Calculations on 4-layer GaS with AbbA BccB CbbC AccA stacking (sites lettered from the bottom, anions in capitals) with optB86b-vdW (remark: not checked against measurements) yield an avg. ESP at layer 2 atoms minus avg. ESP at layer 1 atoms (bottom-up numbering) of -7.3 mV, an avg. ESP at layer 3 atoms minus avg. ESP at layer 2 atoms (bottom-up numbering) of 0.0 mV and an avg. ESP at layer 4 atoms minus avg. ESP at layer 3 atoms (bottom-up numbering) of 7.4 mV.